Simulation summary

| formula | case | method | shortest bond from adsorbate Si to surface Ir [Å] | shortest bond from adsorbate Si to surface Si [Å] | shortest bond from adsorbate H to surface Ir [Å] | longest C-H bond length within the adsorbate [Å] | C-Si bond length within the adsorbate [Å] | longest Si-H bond length within the adsorbate [Å] |
|---|---|---|---|---|---|---|---|---|
| SiH2CH3 adsorbed on Si-terminated IrSi(011) (axes b < a < c) precovered with 8.9 Cl per nm² | 1.57 nm² cell | rev-vdW-DF2 | 2.41 | 2.83 | 1.67 | 1.10 | 1.87 | 1.75 |